Computed values

At the WC level, zirconium tungsten sulfide (ZrWS₂) [Pmm2, #25] (remark: doubtful: it includes the strain energy of another functional's geometry) shows a heat of formation of -0.89 eV per atom.
According to WC, InBSb₂ [Pmma, #51] (remark: doubtful: it includes the strain energy of another functional's geometry) has a heat of formation of 0.51 eV per atom.
According to GGA-PBEsol, tin zinc sulfide (SnZnS₂) [P4/mmm, #123] (remark: doubtful: it includes the strain energy of another functional's geometry) has a heat of formation of -0.07 eV per atom.
According to MS2, HfSnSi₂O₈ [I4̄m2, #119] has a heat of formation of -2.83 eV per atom.